DFT results

We ran PBE on a neutral N-site vacancy (VN) (next to 6 Al) in ordered Sc₀.₂₅Al₀.₇₅N [#221] (32-atom cell) and found that its mean radial shift ⟨Δr⟩ of the defect's first neighbours (negative if inward) is 0.066 Å and its greatest distance moved by any host atom is 0.066 Å.